crystal  system  method  remark  C_Q(¹⁷O) [MHz]  quadrupole asymmetry parameter η
amorphous InGaZnO4 of low density (4.75 g/cm³)  O atom (bonded to 1 In, 1 Ga and 2 Zn; 3.38 Å from the defect) at an O vacancy (charge +2; the missing O was bonded to 1 Ga and 2 Zn; nearest metals Ga at 2.5 Å, Zn at 2.8 Å, Zn at 2.9 Å, In at 3.0 Å and Ga at 3.7 Å)  r²SCAN  such values missed their lab check; a learned potential made the glass  1.95  0.70